DFT results

[r2SCAN+rVV10] RbCuCl4 in P21/c: ΔE_f = -1.2 eV atom⁻¹